YMnFeGe2 (I-4m2), +1.5% biaxial strain in the (001) plane
functional: HSE06 hybrid DFT
calculated band gap: 0.00 eV

Ba2AlSnP (P21/m, monoclinic)
functional: r2SCAN meta-GGA
calculated band gap: 0.24 eV

Cd5MgSSe5 (P3m1, trigonal)
functional: DFT-LDA
calculated band gap: 0.65 eV

LaLu5IrTe2 (Amm2, orthorhombic)
functional: r2SCAN+SOC
calculated band gap: 0.00 eV

Ti4CoNiAl5 (Pm), -3% biaxial strain in the (010) plane, other dimensions held
functional: HISS
calculated band gap: 0.00 eV

In2Al5P4As3 (R3m, rhombohedral)
functional: HSE06 hybrid DFT
calculated band gap: 1.40 eV

NaMg2AlSeS3 (Cm, monoclinic), +2% biaxial strain in the (010) plane
functional: CAM-B3LYP
calculated band gap: 6.81 eV

Hf4SnS9Se (P3m1, trigonal), at 6 GPa
functional: HSE06+D3
calculated band gap: 0.96 eV

xenon (Fm-3m, cubic)
functional: N12-SX
calculated band gap: 7.24 eV
experimental value: Xe (solid, Fm-3m): band gap = 9.33 eV

SrAg4Zn (P-6m2, hexagonal), +1% biaxial strain in the (0001) plane
functional: HISS
calculated band gap: 0.00 eV

Sr2RhCdN (P4/mmm, tetragonal), -1% uniaxial strain along [001]
functional: revTPSS
calculated band gap: 0.00 eV

Cs2CdSnTeSe3 (Cmm2, orthorhombic)
functional: r2SCAN meta-GGA
calculated band gap: 1.82 eV